Calculated properties

Task: estimate the r²SCAN+rVV10 result for HfBr$_4$(ads) on a-HfO$_2$, OH site density 6.7 /nm² (not dissociated, surface concentration 0.84E14 cm-2) (remark: one small patch, and a learned potential made the glass).
Answer: d$_{min}$(Br_ads-Hf_surf) 2.97 angstrom, d$_{min}$(Hf_ads-O_surf) 2.13 angstrom, length of the shortest O-H···Br H-bond, measured from the surface H atom to the acceptor 2.40 angstrom and largest Δd(Br-Hf) on adsorption 0.214 angstrom